compound, space group, system, functional, remark, IP [eV], measured
BiSbSTe2, C2/m, "atomically thin sheet, layer number N = 1", LDA, -, 5.34, -
ZnCd2SeTe2, P3m1, "(11-20) surface, d_slab = 6.6 Å", PBEsol, -, 5.35, -
Ga6TeS2Se3, -, atomically thin sheet, PBE, doubtful, 5.78, -
ScSbSe2Te, R3m, "atomically thin sheet, layer number N = 1", r²SCAN, doubtful, 4.75, -
hexagonal Na3Sb, P63/mmc, "(0001) surface, 18.9 Å film", HSE06, -, 3.18, "Na3Sb (P63/mmc): ionisation energy = 3.1 eV (film, photoelectric threshold energy, photoemission threshold)"
SbAsP2, P1, "sheet, 1 layer", PBE+D3(BJ), doubtful, 3.83, -
WMgSr2O6, I4/m, "(100) surface, d_slab = 11.0 Å", PBEsol, -, 5.44, -
SnO, Pmn21, "sheet, 2 layers", optB88-vdW, -, 5.39, "SnO (P4/nmm): ionisation energy = 4.65 eV (film, p-type, measured in air, photoelectron spectroscopy in air)"
MoW3S8, R3m, "sheet, 2 layers", PBE+D3(BJ), doubtful, 5.23, -
chalcopyrite MgSiAs2, I-42d, "(110) surface, d_slab = 6.3 Å", r2SCAN+rVV10, -, 5.27, -
Ta2O5, Cmmm, "(100) surface, d_slab = 7.7 Å", HSE06@PBE, -, 7.69, -
BiLiCl4, C2/m, "atomically thin sheet, layer number N = 1", PBE+D3, -, 7.22, -
ordered InTe0.25Se0.25S0.5, Cm, "atomically thin sheet, 2-layer stack", r2SCAN+D3(BJ), doubtful, 5.66, -
InCuO2, R3m, "(11-20) surface, d_slab = 5.2 Å", PBE, -, 4.55, -
ordered BiSbSe0.5S0.5Te2, Cm, "atomically thin sheet, 2-layer stack", optB88-vdW, doubtful, 6.01, -
Hg2SeTe, P3m1, "(11-20) surface, 4.4 Å film", PBEsol, -, 5.21, -
Sn7ZnO8, Cm, "sheet, 2 layers", PBE+D3(BJ), doubtful, 4.81, -
MgKSb, P4/nmm, "(100) surface, d_slab = 19.4 Å", HSE06@PBE, -, 3.99, -
In3PAs2, I-4m2, "(100) surface, 4.3 Å film", PBEsol, -, 5.14, -
Ga2Al3As5, Imm2, "(100) surface, 6.1 Å film", PBE0@PBE, -, 5.98, -
alpha-CsCl, -, "(110) surface, d_slab = 11.2 Å", RPBE, -, 5.20, CsCl (Pm-3m): ionisation energy = 7.71 eV (photoelectric threshold)
IrCoCl6, C2, "atomically thin sheet, 2-layer stack", LDA, -, 6.41, -
tetradymite-type Sb2SeTe2, -, "atomically thin sheet, 3-layer stack", LDA, -, 4.94, -
SnSSe, Cm, "atomically thin sheet, layer number N = 1", PBE+D3(BJ), doubtful, 6.12, -